Computed values

Crystal & Symmetry & System & Functional & Remark & Result \\
\hline
Ti₂Al₃Pt₃ & R3̄m, rhombohedral & (2+2) SL & PET-OMat-S (machine-learned potential) & - & formation energy -0.73 eV per atom \\
Mn₂Ir₅Rh₅ & Pmmm, orthorhombic & (1+1) SL & MACE-MPA-0 (machine-learned potential) & - & shear modulus (Hill average) 159.2 GPa; Young's modulus (Hill average) 402.0 GPa; Poisson's ratio (Hill average) 0.263; longitudinal speed of sound in a polycrystal 5.634 km/s; transverse speed of sound in a polycrystal 3.197 km/s; elastic Debye temperature 438.2 K \\
ScAuCd & P4/mmm, tetragonal & - & r2SCAN & - & lattice constant a 3.587 Å; lattice constant c 9.152 Å; density 9.996 g/cm³; mean distance to the nearest neighbour 2.948 Å; mean distance from Sc to its 10 nearest neighbours 2.983 Å \\
YCd₃ & Fm3̄m, cubic & - & HISS & - & density of states within about 0.4 eV of the Fermi level 0.272 states/eV per atom \\
Sr2GaNbO6 & Fm-3m & - & r2SCAN+rVV10 & doubtful & mean electron effective mass 1.27 electron masses \\
Ga₂VPO₈ & P4̄, tetragonal & (1+1) SL & MS0 & doubtful: it includes the strain energy of another functional's geometry & formation energy -2.26 eV per atom \\
HfLi₂Ag₂Hg & Cm, monoclinic & - & PET-MAD-S 1.6 (machine-learned potential) & doubtful: it relaxed to a cell whose proportions differ from the given one's by over 8% & bulk modulus 55 GPa \\
LaRuGe & P4/nmm, tetragonal & - & HSE06 & - & density of states within about 0.4 eV of the Fermi level 0.577 states/eV per atom; shear modulus (Hill average) 41.13 GPa; Young's modulus (Hill average) 103.6 GPa; elastic constant C11 179.3 GPa; elastic constant C12 66.36 GPa; elastic constant C13 36.94 GPa \\